Simulation summary

At the HSE06 at r2SCAN's lattice level, the complex formed by an O vacancy defect and a Si-for-Y substitution in cubic yttria (charge -1, C1 symmetry, local vibrational mode: the highest of 2, an asymmetric O-Si-O stretch) (remark: its lab check passed, but had no case like this) shows a wave number within the harmonic approximation of 718 cm-1. At the r2SCAN meta-GGA level, the recoil ejection of Cl from the surface of initially clean Mo(100) with 2.5 Cl atoms added per nm² (topmost Cl, bonded to 2 Mo atoms of the slab, initial velocity along the outward normal, 0.79 nm² supercell, T = 0 K) (remark: this method missed its lab check on differences between elements' cohesive energies) shows an energy required to fully detach neutral Cl without re-optimisation of any atomic positions of 4.70 eV. According to r2SCAN on HSE06 geometries, the complex formed by a Fe-for-Ga substitution and a B-for-Ga substitution in gallium nitride (charge -1, spin 2, about C1 symmetry, nucleus: B with 4 N at 1.59 to 1.70 Å, part of the defect, 3.13 Å from the atom with the most spin) has a C_Q(¹¹B) of -0.71 MHz and a ∫(ρ↑ − ρ↓) dV over the atom's Voronoi cell of 0.004 electrons. According to ωB97M-V/C-PCM//B3LYP-D4 with no outer waters and a literature proton hydration energy, the aqueous equilibrium [Sc(C3H2O4)(H2O)4]⁺ + H2O ⇌ [Sc(C3H2O4)(OH)(H2O)4] + H⁺ (ligand, in any protonation state: malonate) (remark: the same calculation in ωB97M-V/SMD missed its lab check) has an acid dissociation exponent at 25 °C of 0.8. At the r2SCAN+rVV10 level, an isolated slab with 6 metal-atom layers built from bulk P21/c Hf0.5Zr0.5O2 in the (-111) orientation (Hf and Zr in alternate planes, with 2 H2O taken up on each face, doped with 1 Si for Hf per 44 Å² cell, dopants in the second cation layer at the face with the higher vacuum level before doping) (remark: not checked against measurements; sensitive to the arrangement of H; the k-mesh can miss a band edge) shows a surface ionization energy, face with the higher undoped-film vacuum level of 5.94 eV, an ionization energy of the face with the lower pre-doping vacuum level of 6.57 eV, an electron affinity on the side that had the higher vacuum level in the undoped film of 1.77 eV, a χ, face with the lower vacuum level pre-doping of 2.40 eV and a calculated band gap E_g (counting any surface states) of 4.17 eV. At the RPBE on rescaled r2SCAN geometries level, the Mn-C pair (Mn on Ru's site and interstitial C) in ruthenium (P63/mmc) (supercell of 96 sites, pair distance 4.50 Å, 1 shared host neighbour, C with 6 neighbouring Ru) (remark: not checked against measurements; the functionals find different magnetic states) shows an E_bind (> 0 attractive, < 0 repulsive) of 0.038 eV. At the HSE06 (relaxed in HSE06) level, H_i in a-In-Mg-O (In:Mg = 5:1) (average over sites, Fermi energy at the conduction band bottom, with respect to ½H2) (remark: a learned potential made the glass; not checked against measurements; some of its traps are shallow in r2SCAN, and may ionise in a larger cell) shows a formation energy in charge state -1 of 0.95 eV. According to HSE06 hybrid DFT, a Ga-site vacancy close to the Al2O3/In0.5Ga0.5As(001) interface (As-terminated substrate) (5.4 Å into the In0.5Ga0.5As from interface 1, the upper As-terminated (001) face of In0.5Ga0.5As against Al2O3, site bonded to 4 As) (remark: one site in one model; the defect moves or rebonds away from this site) has a total spin magnetisation in charge state 0 of 1 μ_B, a shortest As-As distance across the vacancy in charge state 0 of 2.50 Å and a max. Hirshfeld spin per atom (As, q = 0) of 0.20 μ_B. At the r2SCAN+rVV10 level, P42/nmc-phase Hf0.5Zr0.5O2 with 3.12% Mg cation substitution, charge-compensated by vacancies on 1.56% of O sites, plus uncompensated vacancies on another 1.56% of O sites (fully relaxed, single Zr16Hf15MgO62 SQS) (remark: not checked against measurements; the cell is held, and may deform if free; the atoms moved further after the cell was relaxed, which leaves some stress) shows an average high-frequency dielectric constant ε_∞ of 5.05. At the r2SCAN+rVV10 level, the etch step (*O)SiF3 + HF(g) + HF(g) → *OH + HF(g) + SiF4(g) (HF breaking the last Si-O back bond, with a second HF as the proton's relay; once the site has reacted with 2 HF) on α-cristobalite SiO2(101) at 4.9 NH2/nm² (cell area 1.63 nm²) (remark: this method missed its lab check on barriers; a higher saddle may lie on the way; a lower path may exist; a proton is already shared or passed in the adsorbed state; other bonds change too; the surface is metastable, as it has a lower form) shows an energy barrier from the adsorbed reactants to the transition state of 1.82 eV. At the transition-state theory with Eckart tunneling on ωB97M-V//ωB97X-D3(BJ) level, the gas-phase reaction SiCl4 + CH3CH2OH → SiCl3OCH2CH3 + HCl (remark: this method missed its lab check on rates; part of the path wasn't followed, so the barrier may be higher) shows a log10 of the bimolecular rate constant in cm³/(molecule·s) at 100 °C (high-pressure limit) of -23.2, a log10 of the bimolecular rate constant in cm³/(molecule·s) at 200 °C (high-pressure limit) of -21.4, a log10 of the bimolecular rate constant in cm³/(molecule·s) at 300 °C (high-pressure limit) of -20.2 and a log10 of the bimolecular rate constant in cm³/(molecule·s) at 400 °C (high-pressure limit) of -19.3. According to RPBE on rescaled rev-vdW-DF2 geometries, S substituting for one Co atom at a depth of 2.1 Å in Al/Co-terminated CoAl(110) (off-site relaxation of S) (remark: the same calculation in rev-vdW-DF2 missed its lab check on pure metals; metastable, as a structure with a displaced host atom lies lower) has a substitution energy with S referenced to gas-phase H2S minus H2 and Co to ferromagnetic bulk Co of 1.99 eV and an impurity segregation energy, E(this site) − E(same site type 4.1 Å deep) of -1.15 eV. At the r2SCAN+rVV10 level, a Rh(110)/m-Hf0.5Zr0.5O2(001) (P21/c)/Rh(110) capacitor under short-circuit boundary conditions (8 cation planes thick, ordered alloy, clamped to the polar phase's lattice, twofold axis a along the polar phase's long axis, fcc Rh strained to fit the film, abrupt single-domain model) (remark: not checked against measurements) shows an out-of-plane electric field strength in the film of 0.2 MV/cm. According to r2SCAN+rVV10//rev-vdW-DF2, the reaction SiH2I2* → SiHI2* + H* on Ni/Si-terminated NiSi(111) precovered with 1.9 dmap per nm² (1.54 nm² cell, dmap: 1-dimethylamino-2-propoxide) (remark: the same calculation in rev-vdW-DF2 missed its lab check on clean surfaces' barriers; the layer rearranges into a lower form than its reference; the layer has a lower arrangement that the search missed) has an activation barrier for the back reaction starting from separately adsorbed products of 1.44 eV. At the LAK ΔSCF on r2SCAN geometries level, the O atom (of those within 4 Å) whose 1s level changes most at an O vacancy holding one H (charge -1; with two electrons trapped on metals) in amorphous 1:3:6 indium-gallium-zinc oxide (remark: not checked against measurements; a learned potential made the glass; without the cell's charged background, about 0.2 eV higher per unit of positive charge; some sites may ionize in a larger cell; some sites aren't minima in HSE06; some sites include a lasting rearrangement of the glass; most sites are probably less stable than at charge +1) shows a ΔE_B(O 1s) relative to the O average in the defect-free film (mean of the 3 sites coordinated to 1 In, 1 Ga and 2 Zn) of -0.59 eV and a mean O 1s binding energy of the 5 sites bound to 4 Zn minus that of all O atoms in the defect-free film of -0.63 eV. At the DFT (PBEsol) level, Ru substituting for Al at the coincidence interface of NiAl(110) with Ru(0001) (one solute atom per 0.93 nm², matched at 8:15 surface cells, rotated by 30°, Ru strained by -0.2% and -2.2%) (remark: the same calculation in r2SCAN missed its lab check; an idealized interface, with no sites tried inside the Ru; the conductor would break within itself first) shows a change in ideal work of separation per segregant atom, Rice-Wang thermodynamic model, segregant on the NiAl fracture surface (negative if embrittling) of 0.21 eV. According to a collision-limit estimate on ωB97M-V//PBE0-D3(BJ), the gas-phase reaction HfMe(OMe)3 → Hf(OMe)3 + Me (remark: not checked against measurements) has an upper bound on log10(k∞/s⁻¹) at 200 °C of -17.4, an upper bound on log10(k∞/s⁻¹) at 300 °C of -11.1 and an upper bound on log10(k∞/s⁻¹) at 400 °C of -6.6. According to r2SCAN+rVV10//rev-vdW-DF2, HCO on the methylcyclopentadienyl-modified Ir(211) slab (initial MeCp surface density 1.6 per nm²) (supercell area of 1.82 nm²) (remark: the same calculation in rev-vdW-DF2 missed its lab check on clean surfaces; the clean surface's cell may differ in width) has an E_ads − E_ads(clean surface), positive if weaker of 0.00 eV. According to transition-state theory with Eckart tunneling on ωB97M-V//ωB97X-D3(BJ), the bimolecular gas-phase exchange SiHI2CH3 + Al(CH3)3 → SiI2(CH3)2 + AlH(CH3)2 (remark: not checked against measurements) has a log10 of the bimolecular rate constant in cm³/(molecule·s) at 100 °C (high-pressure limit) of -27.9, a log10 of the bimolecular rate constant in cm³/(molecule·s) at 200 °C (high-pressure limit) of -25.4, a log10 of the bimolecular rate constant in cm³/(molecule·s) at 300 °C (high-pressure limit) of -23.7 and a log10 of the bimolecular rate constant in cm³/(molecule·s) at 400 °C (high-pressure limit) of -22.5. According to HSE06 hybrid DFT, an Ag-for-In substitution in ordered In0.5Al0.5P (P-4m2) has a free-to-bound emission linewidth at room temperature (electron capture in charge state -1) of 0.24 eV. At the r2SCAN+rVV10 level, perovskite CaTiO3 with 1 Bi_Ca and 1 Na_Ca substitutions in 8 formula units (most stable configuration found, stress-free, Pm symmetry) (remark: not checked against measurements) shows a mean titanium–ligand distance of 1.950 Å, a shortest Ti–ligand distance of 1.867 Å, an effective coordination number of Ti of 5.9, a max. Ti displacement from ideal site of 0.12 Å and a max. O displacement from ideal site of 0.46 Å. At the transition-state theory on HSE06-D3(BJ)//r2SCAN+rVV10 level, the etch step (*Si)2(*SiCl)SiCl + HCl(g) → (*Si)(*SiCl)SiCl2 + *SiH (HCl breaking the Si-Si back bond; doped with As; As in place of a subsurface Si, two bonds from the site) on (2×1)-reconstructed Si(100) surface with each dimer atom capped by a single Cl (cell area 1.18 nm²) (remark: r2SCAN+rVV10 missed its lab check on barriers; a lower path may exist; a state is metallic, and so sensitive to the k-mesh; for very heavy doping, and the dopant's effect is uncertain by about 0.1 eV; its electronic state is in doubt; other bonds change too) shows a log base 10 of the number of barrier crossings per second per open site from the gas at 25 °C and 1 Torr of -23.5, a log base 10 of the number of barrier crossings per second per open site from the gas at 250 °C and 1 Torr of -12.2, a log base 10 of the number of barrier crossings per second per open site from the gas at 600 °C and 1 Torr of -6.1, a base-10 logarithm of the first-order rate constant in s⁻¹ for reaction of the adsorbed reactant at 25 °C of -17.8 and a base-10 logarithm of the first-order rate constant in s⁻¹ for reaction of the adsorbed reactant at 250 °C of -5.7. At the ωB97M-V//ωB97X-D3(BJ) level, the gas-phase dissociation BCl2(iPr-amd)⁺ → BCl2⁺ + iPr-amd (iPr-amd: N,N'-diisopropylacetamidinato) (remark: not checked against measurements) shows a dissociation energy D_0 of 4.64 eV. According to r2SCAN+rVV10, the reaction Sc(NMe3)2* + 3 F* → Sc vacancy + ScF3(NMe3)2(g) at a top Sc atom (originally bonded to 5 F) on fivefold site on the (100) surface of ScF3 (1.62 nm² supercell) (remark: not checked against measurements; a state may be metastable; includes a rearrangement of the surface; the vacancy's form may be peculiar to r2SCAN+rVV10) has a ΔE_des of the etch product of 3.88 eV. At the HSE06 hybrid DFT level, C on Al's site in luzonite Ga3AlAs4 (P-43m) (an ordered alloy) (remark: a charge may not be stable; this method missed its lab check on levels) shows a zero-phonon transition energy for hole capture by the q = 0 defect of 1.31 eV, a reorganisation energy λ for hole capture by a centre of charge 0 of 0.17 eV, a mean energy of the phonons coupled to hole capture by a centre of charge 0 of 26 meV, a Huang–Rhys factor S (lower bound, hole capture, q = 0) of 6.4, a classical barrier for nonradiative hole capture in charge state 0 of 1.93 eV and an emission peak energy for radiative hole capture in charge state 0 of 1.14 eV. According to r2SCAN + transition-state theory with a kT/h prefactor, a Si dangling bond back-bonded to three Si atoms near the Al2O3/Si(001) interface (0.9 Å into the Si from interface 1, the upper (001) face of Si against Al2O3, total charge 0, reaction: Si-H → bare Si + H on a nearby anion) (remark: one path at one site in one model; the same calculation in HSE06 missed its lab check) has a decadic logarithm of the forward rate constant in 1/s, corrected for zero-point energy, at 125 °C of 5.3, a decadic logarithm of the forward rate constant in 1/s, corrected for zero-point energy, at 400 °C of 8.7, a common logarithm of the zero-point-corrected back-reaction rate in s⁻¹ at 125 °C of 7.9 and a common logarithm of the zero-point-corrected back-reaction rate in s⁻¹ at 400 °C of 10.2. At the HSE06 hybrid DFT level, O interstitial near the amorphous HfO2/amorphous InGaZnO4 interface (depth 3.8 Å in amorphous HfO2 measured from interface 1, 3 Hf bonds in the +2 charge state, 1 Ga + 2 Hf + 1 In bonds in the -2 charge state) (remark: one site in one model; the defect moves or rebonds away from this site; this method missed its lab check) shows an isotropic hyperfine coupling constant A_iso of the 17O nucleus with the most spin density, charge state -1 of -60.7 MHz. At the r2SCAN+rVV10//rev-vdW-DF2 level, the reaction chd* → cyclo[CH2CHCHCHCHCH]* + H* on Rh(111) precovered with 1.3 hfac per nm² (1.57 nm² cell, chd: 1,3-cyclohexadiene, hfac: hexafluoroacetylacetonate) (remark: the same calculation in rev-vdW-DF2 missed its lab check on clean surfaces' barriers; the slab's lower magnetic state isn't used; the clean surface's cell may differ in width; the clean surface's value is doubtful) shows a transition-state destabilization relative to the clean surface, both energies referenced to the gas (positive = less stable) of -0.28 eV. At the ωB97M-V/SMD//B3LYP-D4 level, the aqueous oxidation of the Si-H bond of Si(SiH3)2(OH)-H (a cluster model of silicon) by peracetic acid with HF (3 further explicit waters, etchant at 1 mol/L, its parts already together, multistep oxidation) (remark: this method missed its lab check; the change with temperature is unreliable) shows a maximum Gibbs energy rise from the reactants or any minimum to a later transition state at 80 °C of 118.7 kJ mol⁻¹ and a log10(k_Eyring/s⁻¹) per bond at 80 °C with 1 mol/L pre-associated etchant of -4.7. According to HSE06-D3//r2SCAN+rVV10, bare 4H-SiC(11-20) with adsorbed PH3 (coverage 0.93 per nm², reacted: split into PH2 (on C) and H (on Si), 1 P-H bond opened) (remark: the same calculation in r2SCAN+rVV10 missed its lab check; other products may be lower) has an E_ads for reactive adsorption from the gas phase (negative if exothermic) of -2.86 eV. At the HSE06 hybrid DFT level, the complex formed by a Li-for-Al substitution and a Ca-for-Al substitution in aluminum nitride (charge -2, spin 1/2, about Cs symmetry, nucleus: N with 2 Al at 1.83 Å, 1 Li at 2.07 Å and 1 Ca at 2.16 Å, with the most spin) shows an isotropic ¹⁴N hfcc of 23.4 MHz, a nitrogen-14 anisotropic hyperfine parameter (A∥ − a)/2 of 36.4 MHz, a ¹⁴N NQCC of 5.92 MHz, an EFG asymmetry parameter η of 0.26, a ∫(ρ↑ − ρ↓) dV over the atom's Voronoi cell of 0.787 electrons and a net s-electron spin within the atom's projector augmented-wave sphere of 0.018 electrons. At the HSE06 on r2SCAN+rVV10 geometries level, Ba,W:Hf0.5Zr0.5O2, orthorhombic Pbcn, 6.25% Ba + 6.25% W on cation sites (fully relaxed, single Hf14Zr14Ba2W2O64 SQS) (remark: not checked against measurements) shows an offset of the highest occupied level from that of the polar Pca2_1 phase, aligned at the anions of -0.21 eV and a conduction-band offset relative to the polar Pca21 phase (anion-aligned) of 0.18 eV.